Computed values

In the lab, GaP (F-43m) shows a density of 4.13 g/cm³ (theoretical density) and a cohesive energy of 165.6 kcal/mol, or 3.591 eV per atom (298 K). At the r2SCAN level, gallium phosphide shows a density of 4.12 g/cm³, an energy above competing phases of -454 meV/atom and a cohesive energy of 3.64 eV/atom.
At the PBEsol level, Pt₂ReLa₇ (Cmc2₁) shows a density of 9.00 g/cm³ and a states at Fermi level of 1.15 per eV per atom.
According to r2SCAN, Tl₂Ti₂C (P3̄m1) has a density of 9.86 g/cm³, a cohesive energy of 4.63 eV/atom and a states at Fermi level of 0.567 per eV per atom.
According to r2SCAN, InPt₂Sr₂ (C2/c) has a density of 8.97 g/cm³, an energy above competing phases of -30 meV/atom, a cohesive energy of 4.39 eV/atom and a states at Fermi level of 0.35 per eV per atom.
According to r²SCAN+rVV10, Y₃SeI₂ (R3̄m) has a density of 6.04 g/cm³, an energy above competing phases of 200 meV/atom, a cohesive energy of 4.37 eV/atom and a states at Fermi level of 0.68 per eV per atom.
According to r²SCAN+rVV10, GeSbSe₂Br (R3m) has a density of 5.23 g/cm³, an energy above competing phases of 85 meV/atom and a cohesive energy of 3.06 eV/atom.
According to r²SCAN+rVV10, Cu₃AcCa₂O₆ (P4/mmm) has a density of 6.56 g/cm³, an energy above competing phases of 61 meV/atom, a cohesive energy of 5.30 eV/atom and a states at Fermi level of 0.13 per eV per atom.
At the r²SCAN+rVV10 level, BaCaAs2O7 (C2) shows a density of 4.20 g/cm³ and a cohesive energy of 5.05 eV/atom.
According to PBE, InAuCa₂ (P4/mmm) has a density of 6.13 g/cm³, an energy above competing phases of 17 meV/atom, a cohesive energy of 2.92 eV/atom and a states at Fermi level of 0.61 per eV per atom.
At the r2SCAN level, LaZn2In2 (I4/mmm) shows a density of 7.35 g/cm³ and a states at Fermi level of 0.29 per eV per atom.
At the r²SCAN+rVV10 level, K₃Nb₃O₁₂B₂ (P6̄2m) shows a density of 3.87 g/cm³, an energy above competing phases of 5 meV/atom and a cohesive energy of 6.28 eV/atom.
At the r2SCAN level, SnNi₆Te₂ (I4mm) shows a density of 8.86 g/cm³, an energy above competing phases of 38 meV/atom, a cohesive energy of 4.11 eV/atom and a states at Fermi level of 0.56 per eV per atom.
According to r2SCAN, Pt₃CuO₄ (Pm3̄n) has a density of 12.82 g/cm³, an energy above competing phases of 145 meV/atom, a cohesive energy of 4.48 eV/atom and a states at Fermi level of 0.44 per eV per atom.
According to r²SCAN+rVV10, Nb₅Sn₆Se₁₆ (C2) has a density of 6.21 g/cm³, an energy above competing phases of 8 meV/atom, a cohesive energy of 4.39 eV/atom and a states at Fermi level of 0.42 per eV per atom.
According to PBEsol, Al₂CuLi₂ (I4₁/amd) has a density of 2.78 g/cm³ and a states at Fermi level of 0.39 per eV per atom.
At the r2SCAN level, In₄NiLu (Cmcm) shows a density of 8.99 g/cm³, an energy above competing phases of 44 meV/atom, a cohesive energy of 3.42 eV/atom and a states at Fermi level of 0.25 per eV per atom.